| compound | symmetry | system | functional | result |
|---|---|---|---|---|
| aluminum nitride | P63mc | periodically ordered alloy containing 1 S_N per 8 N lattice sites, B4 parent lattice, cell formula Al8N7S, cell symmetry P3m1, total charge 0, tensile axis [0001], uniaxial stress conditions | RPBE | true tensile stress σ at ε = 12.5% 24.2 GPa |
| silicon | Fd-3m | periodically ordered alloy containing 1 As_Si per 8 Si lattice sites, electrically neutral P-43m cell of Si7As, tensile test along [111], fully relaxed apart from the imposed strain | PBEsol | true tensile stress σ at ε = 15% 13.8 GPa; true tensile stress σ at ε = 17.5% 14.5 GPa; true tensile stress σ at ε = 20% 15.0 GPa; true tensile stress σ at ε = 22.5% 15.0 GPa; true tensile stress σ at ε = 25% 14.7 GPa |
| GaAs | F-43m | ordered alloy with S on 1 of 8 As sites, neutral Ga8As7S cell of symmetry F-43m, in tension along [111], other stresses relaxed | RPBE | true tensile stress σ at ε = 1% 0.79 GPa; true tensile stress σ at ε = 2.5% 2.02 GPa; true tensile stress σ at ε = 5% 3.90 GPa; true tensile stress σ at ε = 7.5% 5.53 GPa; true tensile stress σ at ε = 8.8% 6.10 GPa; true tensile stress σ at ε = 10% 6.51 GPa |
| tantalum mononitride | P-6m2 | WC-type phase, preloaded to 2 GPa in hydrostatic tension, then stretched along [0001], other stresses kept at their preload values, stress and strain measured from the preloaded state | r2SCAN | true tensile stress σ at ε = 15% 86.0 GPa |